Calculated properties

formula  symmetry  case  theory  remark  result  lab value
CdZnS2  P-4m2  -  AM05  -  harmonic mean of the directional hole effective masses 0.342 m_e  -
W5Ge3  No. 193  +1.5% (0001) biaxial strain  rev-vdW-DF2  -  N(E) within ~0.4 eV of E_F 0.706 states/eV per atom  -
Au2ClBr  I41md  -3.6% biaxial strain in the (001) plane  PBE  -  mean atomic volume 29.1 Å³/atom  -
ZrTiIr4  F-43m  -  PET-OMAD-S (machine-learned potential)  -  min. optical phonon freq. at Γ (imag. as negative) -104.2 cm^-1  -
In4Te2SeS  No. 156  -3% (0001) biaxial strain  PBE+D3(BJ)  -  mean atomic volume 30.3 Å³/atom  -
NbMo  No. 221  -  AM05  without LO-TO splitting  highest phonon wavenumber at q = 0 (without LO–TO splitting) 262 cm^-1  -
ScInN2  C2/m  +2.25% biaxial strain in the (001) plane  LDA  doubtful  strain energy per atom 14.90 meV per atom  -
LuYNi4Si4  No. 12  -0.75% (001) biaxial strain  PBE  -  N(E) within ~0.2 eV of E_F 0.619 states/eV per atom; strain energy per atom 1.330 meV per atom; average of the two in-plane principal stresses (tension taken as positive) -2.151 GPa  -
CdAlGaS4  No. 82  -3% (110) biaxial strain  PBEsol  -  average electron effective mass 0.25 m_e  -
Mg2SSe  No. 123  -0.75% strain applied along the [110] axis  PBEsol  -  unit cell dimension a 3.751 angstrom; lattice parameter c 5.324 angstrom; calculated density 3.539 g/cm^3; average nearest-neighbor distance 2.640 angstrom; minimum first-shell distance around Se 2.640 angstrom; distance from selenium to the furthest atom in its first coordination sphere 2.665 angstrom  -
HfSn3O8  No. 12  +2.4% (001) biaxial strain  PBE  -  harmonic mean of the directional hole effective masses 1.749 m_e  -
In2GaAlP4  No. 1  ordered, space group Cm, 54% unlike pairs  HSE06  -  calculated band gap E_g 1.93 eV  Al0.25Ga0.25In0.5P (alloy, F-43m): band gap 2.25 eV (disordered alloy, at direct-indirect crossover composition)
GeO  No. 129  -  rVV10  -  highest zone-center phonon frequency of the computed cell 446.5 cm^-1  -
YSc2Al3N6  No. 12  +1% (001) biaxial strain  PBEsol  -  average electron effective mass 0.36 m_e  -
HgSbSe2  No. 166  -  PBEsol  -  N(E) within ~0.2 eV of E_F 0.481 states/eV per atom; mean Fermi speed 7.285 10⁵ m/s; C11 75.20 GPa; C12 57.40 GPa; C13 52.81 GPa; C33 63.28 GPa  -
CdInAlO4  No. 160  +2% strain applied along the [0001] axis  TPSS  doubtful: the differences between the cells may be largely numerical noise or rounding  average electron effective mass 0.20 m_e  -
BaSrSnTiO6  Pmmm  -  WC  -  mean atomic volume 13.1 Å³/atom  -
Fe3C  No. 62  +0.75% (100) biaxial strain  PBEsol  -  net magnetization 1.31 μB per atom  unstrained Fe3C (cementite, Pnma): saturation moment per atom 1.2 μB (291 K, average per Fe atom at 18 C)
WB4  No. 71  -  MACE-MPA-0 (machine-learned potential)  -  ΔE_f -0.05 eV/atom  -
Co3NiGe2  No. 6  +3% shear deformation between [100] and [010]  PBEsol  -  net magnetization 0.26 μB per atom  -
FeNiB  No. 46  under 16 GPa  SCAN  -  net magnetization 0.87 μB per atom  -
Ni3PSn2Cl  No. 160  +1% strain applied along the [11-20] axis  PET-OMat-S (machine-learned potential)  -  mean atomic volume 16.9 Å³/atom  -
LaIn2  No. 74  -  PBEsol  -  mean atomic volume 27.3 Å³/atom  -
cooperite (PtS)  -  -  GW (G0W0 from PBE)  -  calculated E_g^dir 1.354 eV  optical gap 0.8 eV (298 K)